compound  space group  case  theory  remark  result
intermetallic LaTiCu2Ga  #119  -  PET-MAD-S 1.6 (machine-learned potential)  -  lowest optical phonon at the zone centre (negative if imaginary) 96.86 cm⁻¹
TaRuSb (tantalum ruthenium antimonide)  #216  under uniaxial strain of +3.6% in the [001] direction, other dimensions fixed  r2SCAN  -  energy relative to the unstrained cell 21.18 meV/atom; uniaxial stress, positive in tension 9.465 GPa
AgAsF4  #123  -  r2SCAN  -  formation energy -1.62 eV per atom
Tl3TeCl  #12  -  rVV10  doubtful: the gap is so narrow that the bands may be inverted  mean electron effective mass 0.46 electron masses
SrMg2N2  P-3m1  +1% biaxial strain in the (0001) plane  PET-OMAD-S+D3(BJ) (machine-learned potential)  -  volume 14.0 Å³ per atom
ordered Mg0.5Zn0.5Ge0.5Si0.5P2  #82  -  SevenNet-l3i5 (machine-learned potential)  -  shear modulus (Hill average) 29.09 GPa; Young's modulus (Hill average) 76.66 GPa; elastic constant C11 97.00 GPa; elastic constant C12 56.79 GPa; elastic constant C13 57.69 GPa; elastic constant C33 92.81 GPa
Pt2AlGe (platinum aluminum germanide)  #26  -  PBEsol  -  mean distance from Al to its 6 nearest neighbours 2.560 Å
RbLiCdO2  P3m1  -  WC  -  computed band gap 1.17 eV
tetragonal VIr  -  -  revTPSS  -  formation energy -0.50 eV per atom
VFe4AlSi2  R-3m  -2.25% biaxial strain in the (10-10) plane  HISS  -  computed smallest direct gap 2.217 eV; energy relative to the unstrained cell 22.39 meV/atom; mean in-plane stress, positive in tension -16.11 GPa
Tl2Ti2O7 (thallium titanium oxide)  #12  -  DD-RSH-CAM  -  computed band gap 4.06 eV
ordered BeS0.5Se0.5  #122  pressurized to 10 GPa  PBEsol  -  computed band gap 2.39 eV